1. Pd2GeO6 in C2/m, sheet, 1 layer: rVV10 ΔEf -0.8 eV atom⁻¹
2. Zr2TiNi4Si4 in Imm2: PET-OMat-S (machine-learned potential) ΔEf -0.8 eV atom⁻¹
3. MoReS6Se2W2, two-dimensional (2D) nanosheet: PET-OMAD-S (machine-learned potential) ΔEf -0.7 eV atom⁻¹
4. Al5Cu2Ir2Ni in Amm2, orthorhombic: MACE-MPA-0 (machine-learned potential) ΔEf -0.6 eV atom⁻¹